Ti3Ag4 (space group I4/mmm) by DFT-r2SCAN => magnetization M 0.11 μ_B/atom
TaW6Mo (space group P4/mmm), Nb substituting for Ta, 1 in 4 by HISS => D(E) averaged from about 0.4 eV below to about 0.4 eV above EF 0.264 states/eV per atom